Within HSE06 on r²SCAN+rVV10 geometries, polar orthorhombic (Pca21) HfO2 with Ba on 3.12% of the cation sites and compensating vacancies on 1.56% of the O sites ((111) film at -2% biaxial strain, one quasi-random Hf31BaO63 cell) (remark: not checked against measurements) is found to have a calculated E_g (counting any defect levels) of 5.53 eV. Within HSE06 on r²SCAN+rVV10 geometries, the P21/c monoclinic phase of ZrO2 with Al dopants on 3.12% of cation sites and Ta co-dopants on 3.12% (stress-free, one quasi-random Zr30AlTaO64 cell) (remark: not checked against measurements) is found to have a calculated E_g (counting any defect levels) of 5.09 eV. Within LDA, layered hexagonal (held flat) Al0.67Sc0.33N with Ca on 2.08% of the cation sites and O on 2.08% of the anion sites (stress-free, one quasi-random Al31Sc16CaN47O cell) (remark: the same calculation in HSE06 missed its lab check) is found to have a calculated E_g (counting any defect levels) of 1.50 eV. wurtzite-structure Al0.67Sc0.33N with 8.33% of its cation sites occupied by Ga ((0001) film at +2% biaxial strain, one quasi-random Al28Sc16Ga4N48 cell) was studied in HSE06 on r²SCAN+rVV10 geometries (remark: this method missed its lab check), where its calculated E_g (counting any defect levels) equals 4.05 eV. Within r²SCAN+rVV10, tetragonal (P42/nmc) Hf0.5Zr0.5O2 with Y on 12.5% of the cation sites and W on 6.25% of the cation sites (stress-free, one quasi-random Hf13Zr13Y4W2O64 cell) (remark: not checked against measurements; the tetragonal cell is distorted, and is tetragonal only on average) is found to have a calculated E_g (counting any defect levels) of 3.37 eV. Within PBEsol, HfO2 in space group Pca2₁ (No. 29) (clamped to the polar phase's (011) plane at +2% biaxial strain, in its own lowest orientation) (remark: not checked against measurements) is found to have a calculated E_g of 4.35 eV. Within r2SCAN, Hf0.5Zr0.5O2 in the tetragonal P42/nmc structure with Y replacing 6.25% of the cations, charge-balanced by vacancies on 1.56% of the O sites (clamped to the polar phase's (001) plane at +3% biaxial strain, in its own lowest orientation, one quasi-random Hf15Zr15Y2O63 cell) (remark: not checked against measurements; the tetragonal cell is distorted, and is tetragonal only on average) is found to have a calculated E_g (counting any defect levels) of 4.73 eV. Within HSE06 on r²SCAN+rVV10 geometries, Mg-doped Pbcn Hf0.5Zr0.5O2 (3.12 cat.% Mg) with compensating O vacancies on 1.56% of O sites (stress-free, one quasi-random Zr16Hf15MgO63 cell) (remark: not checked against measurements) is found to have a calculated E_g (counting any defect levels) of 5.52 eV. Within HSE06 on r²SCAN+rVV10 geometries, polar orthorhombic HfO2 (space group Pca2_1) with 12.5% of the cations replaced by Al and 12.5% by Nb (stress-free, one quasi-random Hf24Al4Nb4O64 cell, uniform polarization reversal with the polar and spacer layers swapping roles) is found to have a calculated E_g (at the transition state) of 4.72 eV. Within DD-PBE0 on r²SCAN+rVV10 geometries, perovskite-type SrTiO3 with 1 Ti and 1 vacancy, both on the Sr sublattice, per 4 formula units (lowest arrangement found, stress-free, space group P1) (remark: not checked against measurements) is found to have a calculated E_g of 4.43 eV. Within optB86b-vdW, a 5-layer WS2 slab with the stacking sequence AbA-BaB-AcA-BaB-AbA (sites lettered from the bottom, anions in capitals) (remark: not checked against measurements) is found to have a calculated E_g of 1.10 eV. the 8-formula-unit SrTiO3 perovskite supercell with 1 La substituted for Sr and 1 Sc for Ti (one quasi-random cell, stress-free, space group R3) was studied in DD-PBE0 on r²SCAN+rVV10 geometries (remark: not checked against measurements), where its calculated E_g equals 3.72 eV. monoclinic (P21/c) ZrO2 with La on 12.5% of the cation sites and compensating vacancies on 3.12% of the O sites, with the dopants filling adjacent cation planes in turn, normal to the polar phase's a axis (stress-free, Zr28La4O62 cell) was studied in HSE06 (remark: not checked against measurements), where its calculated E_g (counting any defect levels) equals 4.98 eV. Within PBEsol, dysprosium-doped zinc blende AlN, 8.33 at.% on the cation sublattice (stress-free, one quasi-random Al44Dy4N48 cell) (remark: the same calculation in HSE06 missed its lab check; 4f levels left out) is found to have a calculated E_g (counting any defect levels) of 2.91 eV. TiO2:Sn (rutile, 1 Sn_Ti in 8 f.u.) ((110) film at -2% biaxial strain, space group C2/m) was studied in PBEsol (remark: not checked against measurements), where its calculated E_g equals 1.99 eV. Within HSE06 on r²SCAN+rVV10 geometries, a 4-layer stack of BN in Ab Bc Cb Bc stacking (sites lettered from the bottom, anions in capitals) (remark: not checked against measurements) is found to have a calculated E_g of 5.49 eV.